| formula | space group | case | functional | result |
|---|---|---|---|---|
| ordered Mg0.5Hg0.5Se0.5Te0.5 | P3m1 | - | GGA-PBEsol | formation energy per atom -0.5 eV atom⁻¹ |
| PbHgSe2 | P4/mmm | under 1.5 GPa pressure | MACE-MPA-0 (machine-learned potential) | volume per atom 27 A^3/atom |